{"formula": "Ir2CuAl", "sg": "Fm-3m, #225", "xc": "HSEsol", "remark": "without LO-TO splitting", "highest Γ-point phonon frequency [cm⁻¹]": 334}
{"formula": "Ag2CoSn", "sg": "P6_3/mmc, #194", "case": "cell parameters taken from Mg2CoSn", "xc": "MACE-MPA-0 (machine-learned potential)", "remark": "without LO-TO splitting", "highest Γ-point phonon frequency [cm⁻¹]": 178}
{"formula": "ferroelectric lithium metatantalate", "sg": "R3c, #161", "case": "5 GPa", "xc": "GGA-PBEsol", "remark": "without LO-TO splitting", "highest Γ-point phonon frequency [cm⁻¹]": 919}
{"formula": "Sr2AgAu4Sb3", "sg": "P-4m2, #115", "xc": "PET-MAD-S 1.6 (machine-learned potential)", "remark": "without LO-TO splitting", "highest Γ-point phonon frequency [cm⁻¹]": 177}
{"formula": "Cs2GeCl5Br", "sg": "I4mm, #107", "case": "uniaxial strain ε = +1.6% along [110]", "xc": "PET-OMat-S (machine-learned potential)", "remark": "without LO-TO splitting", "highest Γ-point phonon frequency [cm⁻¹]": 281}
{"formula": "CdHg2ZnTe4", "sg": "P-4m2, #115", "xc": "GGA-PBEsol", "remark": "without LO-TO splitting", "highest Γ-point phonon frequency [cm⁻¹]": 175}
{"formula": "BaPbO3 (barium lead oxide)", "sg": "R-3, #148", "xc": "GGA-PBEsol", "remark": "without LO-TO splitting", "highest Γ-point phonon frequency [cm⁻¹]": 520}
{"formula": "Na2InAlSeS3", "sg": "P1, #1", "xc": "r²SCAN", "remark": "without LO-TO splitting", "highest Γ-point phonon frequency [cm⁻¹]": 444}
{"formula": "ScYAlN3", "sg": "P-3m1, #164", "xc": "GGA-PBEsol", "remark": "without LO-TO splitting", "highest Γ-point phonon frequency [cm⁻¹]": 672}
{"formula": "In3AlO6", "sg": "P-6m2, #187", "case": "uniaxial strain ε = +0.8% along [11-20]", "xc": "r²SCAN", "remark": "without LO-TO splitting", "highest Γ-point phonon frequency [cm⁻¹]": 766}
{"formula": "SbS2", "sg": "C2", "xc": "r²SCAN+D3(BJ)", "remark": "without LO-TO splitting", "highest Γ-point phonon frequency [cm⁻¹]": 485}
{"formula": "Ba2AuIn3", "sg": "Cm, #8", "case": "2 GPa", "xc": "PET-OMat-S (machine-learned potential)", "remark": "without LO-TO splitting", "highest Γ-point phonon frequency [cm⁻¹]": 141}